DFT results

r2SCAN+rVV10 run on amorphous HfO2 film surface with an areal OH density of 6.7/nm², reaction InCp → In* + C5H5* (InCp = (cyclopentadienyl)indium), slab cell with a surface area of 1.19 nm² (remark: this method missed its lab check on barriers; one patch of a glass that a learned potential made) finished: E_TS − E_IS, with the adsorbed state as initial state (IS) = 0.66 eV, ΔE‡ relative to the separated reactants = -0.20 eV
rev-vdW-DF2//r2SCAN+rVV10 run on bare Cu(111), reaction MoO2(acac)2 → MoO2(acac)* + acac* (MoO2(acac)2 = bis(acetylacetonato)dioxomolybdenum), 1.48 nm² cell (remark: not checked against measurements) finished: ΔE_r for forming the adsorbed products from the non-interacting reactants, with the surface annealed = -0.80 eV